DFT results

| crystal | space group | case | theory | result |
|---|---|---|---|---|
| AlB₂P₂As | Imm2 | +1% biaxial strain in the (100) plane | r²SCAN | volume per atom 15.3 Å³ per atom |
| RhCoP | F4̄3m | - | HSE12s | computed VBM–CBM gap 0.00 eV |
| ordered V₂In₀.₅Ga₀.₅ | C2/m | - | GGA-PBEsol | K0 158 GPa |
| V₈Au | I4/mmm | -1% biaxial strain in the (001) plane | HSE12 | computed VBM–CBM gap 0.00 eV |